Simulation summary

When a slab model of the (100) surface of TiSi (~10 Å thick, outermost Si replaced by Al) is calculated with PW91, the DOS near EF (about ±0.2 eV) is 0.686 states/eV per atom.